DFT results

* conversion of adsorbed CH<sub>3</sub>CH<sub>2</sub>OH and adsorbed chlorine into adsorbed CH<sub>3</sub>CH<sub>2</sub>O and adsorbed HCl on Ru(0001): harmonic transition-state theory on optB88-vdW//rev-vdW-DF2 (remark: the same calculation in rev-vdW-DF2 missed its lab check on barriers) base-10 logarithm of the per-site forward rate constant in s⁻¹ at 200 °C and unit coverages -3.3, base-10 logarithm of the per-site forward rate constant in s⁻¹ at 300 °C and unit coverages -0.3, base-10 logarithm of the per-site forward rate constant in s⁻¹ at 400 °C and unit coverages 1.9, common logarithm of the rate constant of the back reaction in s⁻¹ per site, at 300 °C and unit coverages 8.5
* the reaction CH2C(C)CH* + O* → CHC(C)CH* + OH* on Mo(111): harmonic transition-state theory on rev-vdW-DF2 (remark: this method missed its lab check on barriers) base-10 logarithm of the per-site forward rate constant in s⁻¹ at 200 °C and unit coverages -2.3, base-10 logarithm of the per-site forward rate constant in s⁻¹ at 300 °C and unit coverages 0.4, base-10 logarithm of the per-site forward rate constant in s⁻¹ at 400 °C and unit coverages 2.3, common logarithm of the rate constant of the back reaction in s⁻¹ per site, at 300 °C and unit coverages 3.9
* surface reaction Rh(CH<sub>2</sub>CHCH<sub>2</sub>)(CO)<sub>2</sub>_ads → Rh(CH<sub>2</sub>CHCH<sub>2</sub>)(CO)_ads + CO_ads at the Al/Rh-terminated (110) surface of RhAl: harmonic transition-state theory on r2SCAN+rVV10//rev-vdW-DF2 (remark: the same calculation in rev-vdW-DF2 missed its lab check on barriers) log10(k<sub>1</sub>/s⁻¹), forward step, T = 200 °C 10.1, log10(k<sub>1</sub>/s⁻¹), forward step, T = 300 °C 10.6, log10(k<sub>1</sub>/s⁻¹), forward step, T = 400 °C 11.0, common logarithm of the rate constant of the back reaction in s⁻¹ per site, at 300 °C and unit coverages 5.8, base-10 logarithm of the reactive sticking coefficient at 300 °C 0.0
* reaction HfI* + H* → Hf* + HI* on Si-terminated HfSi(210) (axes b < c < a): harmonic transition-state theory on rev-vdW-DF2 (remark: this method missed its lab check on barriers; only an estimate, as no saddle converged) base-10 logarithm of the per-site forward rate constant in s⁻¹ at 200 °C and unit coverages -14.4, base-10 logarithm of the per-site forward rate constant in s⁻¹ at 300 °C and unit coverages -9.6, base-10 logarithm of the per-site forward rate constant in s⁻¹ at 400 °C and unit coverages -6.1, common logarithm of the rate constant of the back reaction in s⁻¹ per site, at 300 °C and unit coverages 9.9